Computed values

We ran PET-MAD-S 1.6 (machine-learned potential) on BaAu3Si (space group R3m, #160) and found that its frequency of the lowest Γ-point optical mode (negative values denote imaginary frequencies) is 25.45 cm^-1.
When CsC2O2 (space group C2/m, #12) (uniaxially strained by -2.4% along [010]) is calculated with PBEsol, the frequency of the lowest Γ-point optical mode (negative values denote imaginary frequencies) is 54.17 cm^-1, the relative permittivity εr (electronic contribution, averaged over directions) is 2.781 and the n_avg (long-wavelength limit, mean over directions) is 1.668.
When Rh2ZnGa (space group P4/mmm) is calculated with PET-MAD-S 1.6 (machine-learned potential), the frequency of the lowest Γ-point optical mode (negative values denote imaginary frequencies) is 120.7 cm^-1.
When In4BAs4Sb (space group R3m, #160) is calculated with SevenNet-0 (machine-learned potential), the frequency of the lowest Γ-point optical mode (negative values denote imaginary frequencies) is 19.42 cm^-1.
When ScTa5 (space group Cmmm, #65) is calculated with PET-OMAD-S (machine-learned potential), the frequency of the lowest Γ-point optical mode (negative values denote imaginary frequencies) is 65.61 cm^-1.
We ran PET-MAD-S 1.6 (machine-learned potential) on Hf4AlAsN2 (space group P-6m2, #187) and found that its frequency of the lowest Γ-point optical mode (negative values denote imaginary frequencies) is 71.37 cm^-1.
When CrPdNi4 (space group F-43m, #216) (at the lattice parameters of WPdNi4) is calculated with PBEsol, the frequency of the lowest Γ-point optical mode (negative values denote imaginary frequencies) is 73.67 cm^-1.
We ran PBEsol on In2Al5P3As4 (space group R3m, #160) and found that its frequency of the lowest Γ-point optical mode (negative values denote imaginary frequencies) is 32.74 cm^-1.
We ran HSE06 on BeHg3S2Se2 (space group Fmm2) (-2% biaxial strain in the (001) plane) and found that its frequency of the lowest Γ-point optical mode (negative values denote imaginary frequencies) is 26.59 cm^-1.
We ran PET-MAD-S 1.6 (machine-learned potential) on ordered Hf1.5Zr0.5Rh (space group P4/mmm, #123) and found that its frequency of the lowest Γ-point optical mode (negative values denote imaginary frequencies) is 57.40 cm^-1.
When VGa (space group Cmcm) is calculated with HSE12, the frequency of the lowest Γ-point optical mode (negative values denote imaginary frequencies) is -100.5 cm^-1.
When BaSr3Ag4Sb4 (space group C2/m) is calculated with PBEsol, the frequency of the lowest Γ-point optical mode (negative values denote imaginary frequencies) is 35.77 cm^-1.
We ran PET-OMAD-S (machine-learned potential) on CaIrCu (space group Imma, #74) and found that its frequency of the lowest Γ-point optical mode (negative values denote imaginary frequencies) is 95.12 cm^-1.
We ran r2SCAN on FrKI2 (space group R-3m) and found that its frequency of the lowest Γ-point optical mode (negative values denote imaginary frequencies) is 45.49 cm^-1.
When CaYIr4 (space group F-43m, #216) (biaxial ε∥ = +3%, (001) plane) is calculated with HISS, the frequency of the lowest Γ-point optical mode (negative values denote imaginary frequencies) is -59.87 cm^-1.
When BaIn2PbO6 (space group R-3, #148) is calculated with MACE-MPA-0 (machine-learned potential), the frequency of the lowest Γ-point optical mode (negative values denote imaginary frequencies) is 54.20 cm^-1.
When RbLi2YCl6 (space group R-3, #148) (at 2 GPa) is calculated with r²SCAN+D3(BJ)-ATM, the frequency of the lowest Γ-point optical mode (negative values denote imaginary frequencies) is 54.24 cm^-1, the relative permittivity εr (electronic contribution, averaged over directions) is 2.574, the n_avg (long-wavelength limit, mean over directions) is 1.604 and the Δn (ne − no) is -0.081.
We ran HSEsol on ScAgCuAl (space group F-43m, #216) and found that its frequency of the lowest Γ-point optical mode (negative values denote imaginary frequencies) is 106.7 cm^-1.
When ordered In0.5Al0.5N (space group P3m1, #156) (at 6 GPa) is calculated with r2SCAN, the frequency of the lowest Γ-point optical mode (negative values denote imaginary frequencies) is 147.4 cm^-1, the κl,avg (300 K) is 106.5 W/(m K), the in-plane (⊥ c) lattice thermal conductivity at 300 K is 117.6 W/(m K) and the mean phonon thermal conductivity κph at 300 K, excluding phonon-isotope scattering is 107.8 W/(m K).
When SnCdSe2 (space group P-4m2, #115) is calculated with PBEsol, the frequency of the lowest Γ-point optical mode (negative values denote imaginary frequencies) is -43.16 cm^-1.
When In2PBi (space group I-42d) is calculated with PBEsol, the frequency of the lowest Γ-point optical mode (negative values denote imaginary frequencies) is 31.70 cm^-1, the κl,avg (300 K) is 4.359 W/(m K), the in-plane (⊥ c) lattice thermal conductivity at 300 K is 4.630 W/(m K), the phonon thermal conductivity along the c-axis at 300 K is 3.817 W/(m K) and the mean phonon thermal conductivity κph at 300 K, excluding phonon-isotope scattering is 4.361 W/(m K).
When HfTiN2S (space group I4mm) is calculated with LC-ωPBE+SOC, the frequency of the lowest Γ-point optical mode (negative values denote imaginary frequencies) is 52.09 cm^-1.
We ran r2SCAN on CrCuTe4 (space group P2/m, #10) and found that its frequency of the lowest Γ-point optical mode (negative values denote imaginary frequencies) is 50.60 cm^-1.
When ScHfZr3 (space group Cm) is calculated with PBEsol, the frequency of the lowest Γ-point optical mode (negative values denote imaginary frequencies) is 91.58 cm^-1.